According to DFT (LDA), Sn2Ge2SeS2Te (Pm) (remark: doubtful: it includes the strain energy of another functional's geometry) has a mixing enthalpy with respect to Pm Sn2Ge2Se3Te and Pm Sn2Ge2S3Te of 3.326 meV per atom.